First-principles data

Ge-terminated Si(001)-(2×1), clean apart from the reaction site, with Ge as the top atomic layer, reaction BH* → B* + H* (decomposition of an adsorbed fragment; the group's H moves to a surface Ge atom that is three or more bonds from its site) bridging neighbouring atoms of two dimers in one row (Ge and Ge), surface cell area 2.36 nm² by transition-state theory on RPBE//r²SCAN+rVV10 (remark: r2SCAN+rVV10 missed its lab check on barriers; a lower path may exist; a spin crossing wasn't calculated; a state with two lone dangling bonds may have a lower, spin-polarized form; the reference surface relaxed to a lower form; the surface rearranged as it relaxed) -> log₁₀ of the first-order rate constant for barrier crossing at 400 °C, in s⁻¹ -4.1, log₁₀ of the first-order rate constant for barrier crossing at 600 °C, in s⁻¹ 0.0, log₁₀ of the first-order rate constant for barrier crossing at 800 °C, in s⁻¹ 2.5, log₁₀ of the first-order rate constant for barrier crossing at 1000 °C, in s⁻¹ 4.3
hydroxyl-terminated α-Al2O3(0001), 15.3 bridging OH per nm², reaction O-H* + (O)2AlMe* → (O)3Al* + CH4 (later ligand exchange; following O-H* + AlMe3 → O-AlMe2* + CH4 and then O-H* + O-AlMe2* → (O)2AlMe* + CH4; the grafted Al is bonded to one Al, two O and one OH of the surface), surface cell area 1.37 nm² by transition-state theory on ωB97M-V//r²SCAN+rVV10 (remark: r2SCAN+rVV10 missed its lab check on barriers) -> log₁₀ of the first-order rate constant for barrier crossing at 100 °C, in s⁻¹ -16.4, log₁₀ of the first-order rate constant for barrier crossing at 200 °C, in s⁻¹ -10.4, log₁₀ of the first-order rate constant for barrier crossing at 300 °C, in s⁻¹ -6.5, log₁₀ of the first-order rate constant for barrier crossing at 400 °C, in s⁻¹ -3.7
H-covered Si(001)-2×1, strained by +3.0% in its plane, reaction Ge2H6(g) + H* → GeH3* + GeH4(g) (exchange with a surface group; the molecule's Ge atom gives one of its own H atoms to the leaving group, and takes the surface's) at a surface Si atom, surface cell area 2.51 nm² by transition-state theory on r²SCAN+rVV10 (remark: not checked against measurements) -> log10 of the rate constant in s⁻¹ from the adsorbed state at 800 °C 6.2, log10 of the rate constant in s⁻¹ from the adsorbed state at 1000 °C 7.4
adsorbate-free Si(001)-(2×1) strained biaxially by +3.0% in the surface plane, reaction C (adatom) + Si (top layer) → C (top layer) + Si (adatom) (an adatom's exchange into the top layer), surface cell area 2.51 nm² by transition-state theory on r²SCAN+rVV10 (remark: not checked against measurements; a bare dimer is flat rather than buckled in some state; on this stretched face a flat dimer may be lower) -> log₁₀ of the first-order rate constant for barrier crossing at 400 °C, in s⁻¹ 5.7, log₁₀ of the first-order rate constant for barrier crossing at 600 °C, in s⁻¹ 7.4, log₁₀ of the first-order rate constant for barrier crossing at 800 °C, in s⁻¹ 8.5, log₁₀ of the first-order rate constant for barrier crossing at 1000 °C, in s⁻¹ 9.2
Pt(111), with a quarter layer of O in fcc hollows (2×2), reaction RuCp2 → Ru(C5H5)* + C5H5* (dissociative adsorption), surface cell area 1.07 nm² by transition-state theory on r²SCAN+rVV10 (remark: this method missed its lab check on barriers; a lower path may exist; its electronic state is in doubt) -> log10 of the rate constant in s⁻¹ from the adsorbed state at 100 °C 5.6, log10 of the rate constant in s⁻¹ from the adsorbed state at 200 °C 7.1, log10 of the rate constant in s⁻¹ from the adsorbed state at 300 °C 8.0, log10 of the rate constant in s⁻¹ from the adsorbed state at 400 °C 8.7
hydroxylated β-Ga2O3(010), with 5.8 terminal OH and 5.8 bridging OH per nm², reaction O-GaMe2* + H2O → O-GaMe(OH)* + CH4 (co-reactant's ligand exchange; following O-H* + GaMe3 → O-GaMe2* + CH4; the grafted Ga is bonded to one O and one OH of the surface), 1.37 nm² cell by transition-state theory on r²SCAN+rVV10 (remark: this method missed its lab check on barriers) -> log10 of the rate constant in s⁻¹ from the adsorbed state at 400 °C 7.0
α-cristobalite SiO2(101) with 4.9 single silanols per nm², etch step (*O)3ZrF + HCl(g) → (*O)2ZrClF···*OH (HCl adding across the Zr-O back bond; Zr in place of the reacting Si atom), 1.63 nm² cell by transition-state theory on HSE06-D3(BJ)//r²SCAN+rVV10 with a CCSD(T) cluster correction (remark: r2SCAN+rVV10 missed its lab check on barriers; a lower adsorbed state, with the proton already passed, may exist) -> log10 of the rate constant in s⁻¹ for reaction from the adsorbed state at 25 °C 6.6, log10 of the rate constant in s⁻¹ for reaction from the adsorbed state at 250 °C 8.9, log10 of the rate constant in s⁻¹ for reaction from the adsorbed state at 600 °C 10.2
β-Si3N4(0001) with 6.0 NH2 and 6.0 NH per nm², reaction N-AlMe(OiPr)* + NH3 → N-Al(NH2)(OiPr)* + CH4 (co-reactant's ligand exchange; following N-H* + AlMe2(OiPr) → N-AlMe(OiPr)* + CH4; the grafted Al is bonded to one N and two NH2 of the surface), 1.50 nm² cell by transition-state theory on ωB97M-V//r²SCAN+rVV10 (remark: r2SCAN+rVV10 missed its lab check on barriers; a lower path may exist) -> log10 of the rate constant in s⁻¹ from the adsorbed state at 300 °C 1.5, log10 of the rate constant in s⁻¹ from the adsorbed state at 400 °C 3.2
hydroxylated MgO(111), with 13.1 bridging OH per nm², reaction OH* + aniline → NHPh* + H2O (surface group's replacement), 0.91 nm² cell by transition-state theory on r²SCAN+rVV10 (remark: not checked against measurements; a lower path may exist; the product isn't quite the equation's) -> log10 of the rate constant in s⁻¹ from the adsorbed state at 100 °C -22.0, log10 of the rate constant in s⁻¹ from the adsorbed state at 200 °C -14.7, log10 of the rate constant in s⁻¹ from the adsorbed state at 300 °C -10.0, log10 of the rate constant in s⁻¹ from the adsorbed state at 400 °C -6.7
otherwise hydrogen-terminated Ge(110) surface, reaction GeH3C4H9(g) → GeH2C4H9* + H* (dissociative adsorption) at two bonded surface atoms (bare Ge and bare Ge), surface cell area 1.36 nm² by transition-state theory on HSE06-D3(BJ)//r²SCAN+rVV10 (remark: r2SCAN+rVV10 missed its lab check on barriers) -> log10 of the rate constant in s⁻¹ from the adsorbed state at 300 °C 6.5, log10 of the rate constant in s⁻¹ from the adsorbed state at 400 °C 7.5, log10 of the rate constant in s⁻¹ from the adsorbed state at 500 °C 8.1
clean iridium (111) surface, reaction N2H4 → NHNH2* + H* (dissociative adsorption), surface cell area 1.02 nm² by transition-state theory on rev-vdW-DF2//r²SCAN+rVV10 (remark: r2SCAN+rVV10 missed its lab check on barriers) -> log10 of the rate constant in s⁻¹ from the adsorbed state at 100 °C 5.6, log10 of the rate constant in s⁻¹ from the adsorbed state at 200 °C 7.1, log10 of the rate constant in s⁻¹ from the adsorbed state at 300 °C 8.1, log10 of the rate constant in s⁻¹ from the adsorbed state at 400 °C 8.8
H-covered Ge(001)-(2×1) with one Ga atom as the other half of the first atom's dimer, reaction H* + H* → H2(g) (recombinative desorption) at neighbouring atoms of two dimers in one row (Ge-H and Ge-H), no H on Ga, 2.56 nm² surface cell by transition-state theory on rev-vdW-DF2//r²SCAN+rVV10 (remark: r2SCAN+rVV10 missed its lab check on barriers) -> log₁₀ of the first-order rate constant for barrier crossing at 300 °C, in s⁻¹ 2.2, log₁₀ of the first-order rate constant for barrier crossing at 400 °C, in s⁻¹ 3.8, log₁₀ of the first-order rate constant for barrier crossing at 500 °C, in s⁻¹ 5.1
Ru(0001) bearing 1.0 terrace F per nm², etch step *RuOF2 + *F → RuOF3(g) (the Ru is an adatom, and takes F from the terrace), surface unit cell of 1.01 nm² by transition-state theory on RPBE//r²SCAN+rVV10 (remark: not checked against measurements; a structure isn't fully relaxed; its electronic state is in doubt; the products lie above the transition state) -> log10 of the barrier-crossing rate constant in s⁻¹ at 25 °C 2.8, log10 of the barrier-crossing rate constant in s⁻¹ at 250 °C 6.9, log10 of the barrier-crossing rate constant in s⁻¹ at 600 °C 9.0
clean Si0.75Ge0.25(001)-(2×1) at the in-plane lattice constant of Si (−1.0% strain), reaction PH3(g) → PH2* + H* (dissociative adsorption; PH2 goes to the Si atom and H to the Ge atom) at the two atoms of one dimer (bare Si and bare Ge), surface cell area 2.36 nm² by transition-state theory on rev-vdW-DF2//r²SCAN+rVV10 (remark: r2SCAN+rVV10 missed its lab check on barriers; one random arrangement of the alloy) -> log10 of the rate constant in s⁻¹ from the adsorbed state at 800 °C 8.8, log10 of the rate constant in s⁻¹ from the adsorbed state at 1000 °C 9.4
bare TiN(100), reaction MoO2Cl2 → MoO2Cl* + Cl* (dissociative adsorption), 1.16 nm² cell by transition-state theory on r²SCAN+rVV10 (remark: this method missed its lab check on barriers) -> log10 of the rate constant in s⁻¹ from the adsorbed state at 100 °C 0.8, log10 of the rate constant in s⁻¹ from the adsorbed state at 200 °C 3.3, log10 of the rate constant in s⁻¹ from the adsorbed state at 300 °C 4.9, log10 of the rate constant in s⁻¹ from the adsorbed state at 400 °C 6.0
otherwise H-covered Si(001)-2×1, with one P atom in the nearest like top site that isn't bonded to the site, reaction Si2H6(g) → SiH3* + SiH3* (dissociative adsorption) at the two atoms of one dimer (bare Si and bare Si), no H on P, 2.36 nm² cell by transition-state theory on rev-vdW-DF2//r²SCAN+rVV10 (remark: r2SCAN+rVV10 missed its lab check on barriers) -> log10 of the rate constant in s⁻¹ from the adsorbed state at 800 °C 10.5, log10 of the rate constant in s⁻¹ from the adsorbed state at 1000 °C 10.8